Simulation summary

[PBEsol ΔSCF on r2SCAN+rVV10 geometries] (0001)-oriented β-Si3N4 with surface concentrations of 6.0 × 10¹⁴ NH2/cm² and 6.0 × 10¹⁴ NH/cm², surface N atom (bonded to H and Si, and to Hf of the adsorbate; accepting an H bond from N; 0.1 Å above the adsorbate-free surface's top heavy atom) beside the adsorbed product of the step N-Hf(NEtMe)3* + NH3 → N-Hf(NH2)(NEtMe)2* + HNEtMe (earlier: Hf(NEtMe)4 binds at N-H and loses NEtMe as HNEtMe), adsorbed at a surface density of 0.67 × 10¹⁴ per cm² (remark: its lab check passed, but had no case like this; the product may have lower forms): core-level N 1s binding energy (from the vacuum level of the adsorbate-free surface, calibrated to one measured line) = 400.42 eV, core-level N 1s binding-energy shift (relative to the substrate's own line) = -0.13 eV